Calculated properties

BeAg2SnS4 (I-4, No. 82) by PBEsol → elastic stiffness c13 60.61 GPa, elastic stiffness c33 83.85 GPa, elastic stiffness c44 25.85 GPa, νH 0.362, aggregate compressional wave velocity VP 4.570 km s⁻¹, transverse elastic wave velocity in the polycrystal 2.126 km s⁻¹
Hf2PtNiSi2 (R3m), (11-20) surface, 10.4 Å film by HSE06 → calculated lowest direct band-gap energy E_dir 0.363 eV
Ba2Au4Ga3Sb (P-4m2), Sn substituting for Sb, 1 in 4 by LDA (remark: doubtful: it includes the strain energy of another functional's geometry) → substitution energy -0.15 eV
Y4NbN5 (I4, No. 79), (110) facet, 5.3 Å film by PBEsol → calculated E_gap 0.00 eV